Calculated properties

Task: estimate the r2SCAN result for Cs₂SrOsO₆ in Fm3̄m.
Answer: static dielectric constant 13.8